| Formula | Space group | Case | Method | Average DOS within approximately ±0.4 eV of the Fermi level [states/eV per atom] |
|---|---|---|---|---|
| La2Pt4AuSn3 | P-4m2, tetragonal | neutral V_Sn (8-fold site), cell size N_atoms = 30 | PBEsol | 0.564 |
| Ni3InN | Pm-3m, cubic | - | HSE12 | 0.163 |
| Zr5ZnSn3 | P63/mcm, hexagonal | In_Sn, site fraction 1/12 | HSE06 | 0.600 |
| L12 NbIr3 | - | Pb_Ir, site fraction 1/24 | HSE06 | 0.277 |